Simulation summary

PBE0-D3(BJ)//ωB97X-D3(BJ) gives gaseous PtHMe(cod) (name: (1,5-cyclooctadiene)hydrido(methyl)platinum) (remark: not checked against measurements) a vertical ionization energy of 7.85 eV and an adiabatic ionization energy of 7.67 eV.
r2SCAN ΔSCF on HSE06 geometries gives a Zr atom (bonded to 6 O at 2.02 to 2.24 Å; 2.1 Å from the defect's centre; 0.8 Å into the amorphous ZrO2 from the interface) at an O vacancy (charge +2; 1.9 Å into the amorphous ZrO2 from the interface) in a stack of a-ZrO$_2$ on a-Al$_2$O$_3$ (remark: atoms' shifts narrowly missed their lab check; one small model of the interface; includes a wider rearrangement of the stack; atoms move off their sites; the defect has rebonded away from its first site) a core-level Zr 3d binding-energy shift (relative to the same atom without the defect) of 0.61 eV.